Simulation summary

HSE06 run on Si vacancy near the interface of SiO2 on the polar faces of 4H-SiC (model 4), C-coordinated site (CN = 4) in 4H-SiC, d = 3.8 Å from interface 2, (000-1) C face in contact with SiO2 (remark: one site in one model; this method missed its lab check) finished: optical transition level for charge -1 → -2 above EV of 4H-SiC = 2.68 eV, E_rel (q: -1 → -2, after the vertical transition) = 0.34 eV, optical transition level for charge -2 → -1 above EV of 4H-SiC = 2.00 eV, E_rel (q: -2 → -1, after the vertical transition) = 0.34 eV, offset ΔQ of the potential energy minima in the configuration coordinate diagram, -1/-2 = 0.9 amu^½ Å